Computed values

The complex formed by a Sc-for-Hf substitution and a Sc-for-Hf substitution in monoclinic hafnia [No. 14] (charge -1, spin 1/2, about C1 symmetry, nucleus: Hf with 7 O at 2.04 to 2.23 Å, 2.21 Å from the atom with the most spin) was studied in r²SCAN on HSE06 geometries (remark: this charge is never the stable one), where its local spin population from Voronoi analysis equals -0.012 electrons.